We ran r2SCAN+rVV10 with HSE06 band edges on P-4m2 Ga2AsP(001) [zincblende (100)] on C2/m As2Te3(001) and found that its VBM of Ga₂AsP relative to As₂Te₃ is 0.22 eV and its CBM of Ga₂AsP relative to As₂Te₃ is 1.31 eV.
We ran r2SCAN+rVV10 on a film of orthorhombic ZnSiN₂(010) on cubic Si(110) and found that its work of interfacial separation is 2.55 J/m², its shortest interatomic distance across the interface is 1.78 Å and its dipole-induced potential shift at the interface is -0.52 eV.